Calculated properties

HSE run on CsNaPbF₆ (P312, no. 149) finished: calculated energy gap = 5.7 eV
HSE run on K₂TeO₄ (I4/mmm, no. 139) finished: calculated energy gap = 3.1 eV